Simulation summary

Cu3TaTe4 (space group P-43m), temperature: 900, bands: hse06, carriers: electrons, doping: 19; AMSET without the carriers' screening of phonons (r2SCAN's bands fitted to HSE06's, with spin-orbit coupling); n-type Seebeck coefficient S (10¹⁹ cm⁻³, 900 K, AMSET) -544 μV K⁻¹; n-type PF_max at 900 K calculated with AMSET 41.2 μW/(cm K²); maximum n-type power factor along the best axis at 900 K (AMSET) 41.2 μW/(cm K²); ratio of the maximum n-type power factor along the best axis to the worst-axis power factor at the same carrier concentration (AMSET, 900 K) 1.0; maximum n-type thermoelectric figure of merit at 900 K for an assumed κ_L 2.13
In1 N2 Y3 (space group P6₃/mmc), spin-orbit: if heavy; r2SCAN; 300 K resistivity of 8-nm-wide square nanowires from r2SCAN, corrected for spin-orbit interaction where applicable 34.6 μΩ-cm
Mn1 Ni2 S3 (space group R3̄c); r2SCAN; volume 15.0 Å³/atom
As1 Au1 Ba2 (space group Cmcm); Boltzmann equation in r2SCAN+rVV10 (remark: without scattering by electrons; metallic, and in good metals electrons carry most of the heat; the lattice part leaves out scattering by electrons, so may be too high); ratio of κ_L in the most conductive direction to that in the least conductive at 300 K (Boltzmann transport, r²SCAN) 3.87; minimum principal component of κ_ph(300 K) from the BTE at the r²SCAN level 0.54 W/(m·K); average lattice thermal conductivity at 300 K (r2SCAN+rVV10) 1.51 W/(m·K)
Mn1 Te2 Ti1 (space group P6̄m2); r2SCAN; magnetic moment 0.00 μB per atom
Al2 O5 Si1 (space group I4₁/amd), temperature: 300; HSE06; lattice thermal conductivity along the most conductive direction at 300 K from the Boltzmann transport equation with HSE06 22.62 W/(m·K); mean lattice contribution to the thermal conductivity at 300 K with all elements monoisotopic (Boltzmann equation, HSE06) 18.15 W/(m·K); four-phonon scattering fraction for heat-carrying phonons at 300 K (BTE, HSE06) 7.0 %; Λ at κ_cum/κ_L = 0.5 (HSE06 phonon BTE, 300 K) 28.0 nm; lattice thermal conductivity along the a axis at 300 K from the Boltzmann transport equation with HSE06 22.62 W/(m·K); κ_L along b at 300 K (BTE, HSE06) 22.62 W/(m·K) [experiment: Al2 O5 Si1 (sillimanite, Pnma): thermal conductivity 9.092 W/(m K) (298 K)]
Ti4CN3 (space group Pm-3m); r2SCAN; G 210 GPa; Young's modulus 507 GPa
Ti2NbGeC (space group Cmcm), spin-orbit: if heavy; r2SCAN; lowest principal value of ρ_e-ph at 300 K from r2SCAN with any correction for spin-orbit interaction 18.86 μΩ-cm; maximum-to-minimum directional resistivity ratio from r2SCAN with any spin-orbit coupling correction 3.48; ρ_ph(77 K) from Ziman's formula (r2SCAN, with any SOC correction) 2.88 μΩ-cm; relative increase in electron-phonon resistivity with temperature at 300 K in r²SCAN (spin-orbit correction included, if any) 0.415 % per K; electron Drude lifetime τ_D at T = 300 K from r2SCAN, with spin–orbit correction if any 15.2 fs; ħω_p (r2SCAN, incl. any SOC correction) 3.16 eV
Be1 Te2 Zn1 (space group I4̄2d); Meep, on r2SCAN with the gap of HSE06; flat-lens zone efficiency η under 633 nm illumination 79 %
In1 Rh1 Sc2 (space group P4/mmm); r2SCAN; magnetic moment 0.00 μB per atom
Cd1 Te2 (space group Pa3̄), (201)-oriented surface; r2SCAN (remark: perhaps lowered by a distortion); surface formation energy 0.28 J/m²
ordered Hf₀.₅Zr₀.₅O (space group P321); r2SCAN; formation enthalpy -2.84 eV/atom
F2 Xe1 (space group I4/mmm), (100)-oriented surface; r2SCAN+rVV10; surface formation energy 0.19 J/m²
Cs1 F2 Ga1 O1 (space group Pbcm); HSE06; calculated minimum direct energy gap 5.49 eV; calculated band gap in the presence of spin-orbit coupling 5.49 eV; crystal density 4.15 g/cm³; formation energy with respect to competing phases 60 meV/atom
Cu1 Se8 Ta4 (space group F4̄3m); r2SCAN+rVV10; maximum local magnetic moment 0.15 μ_B; magnetisation μ_0M 0.04 T; Fermi-level spin polarization magnitude 73 %; min(E_non-FM) − E_FM 6 meV per magnetic atom
B10 Be1 Pa2 (space group P4/mmm); r2SCAN; ω_max(Γ) without LO-TO splitting 1304 cm^-1; lowest optical phonon frequency 65 cm^-1; RMS phonon frequency 642 cm^-1
TiW6Re3 (space group P4/mmm); PBEsol; volume 15.3 Å³/atom
Ba2 Ge1 S4 (space group Pnma); r2SCAN with the gap of HSE06, with independent particles; film k at 193 nm 1.38; n_film(193 nm) 2.75
As2 Be5 Se3 Zn1 (space group C222₁); TASK; calculated energy difference ΔE_g between the smallest direct and fundamental band gaps in TASK 0.01 eV
Se1 Sn1 (space group R3̄m); HSE06+D3; calculated band gap E_g 0.00 eV [experiment: Se1 Sn1 (orthorhombic distorted rocksalt): band gap 0.9 eV]
L12 ZrAl₃, (111)-oriented surface; r2SCAN; surface formation energy 1.09 J/m²
B1 Cu1 S2 (space group Pna2₁); DD-RSH-CAM with spin-orbit coupling; calculated excess of the smallest direct bandgap over the fundamental bandgap at the DD-RSH-CAM level 0.20 eV
Cu3 La2 Ni1 Si4 (space group P4̄m2); r2SCAN; width of the photon-energy interval showing hyperbolic behaviour 0.00 eV; CIE 1976 a,b chroma 2; CIELAB lightness 73; a* 2; CIE b* 1; smallest eigenvalue of the plasma frequency tensor 4.74 eV
Ni2InGa (space group Pmm2), compare: mixture; LDA; V_0 (LDA) 14.85 Å³/atom; LDA-calculated formation enthalpy ΔH_f at 0 K -0.300 eV/atom